Simulation summary

hafnia (HfO2) in Pca2_1, #29, complex of Al substituting for Hf and Al substituting for Hf / PBE0 (remark: the host may rearrange around Al_Hf–Al_Hf(0)) / E_bind (Al_Hf^0 + Al_Hf^0 → (Al_Hf–Al_Hf)^0, positive means attraction): 1.43 eV